r²SCAN gives the Cs2Te2 (021) surface (No. 55) a surface energy of 0.19 J/m².

r²SCAN gives the In2Zr5N3 (10-11) surface (No. 166) a surface energy of 1.66 J/m².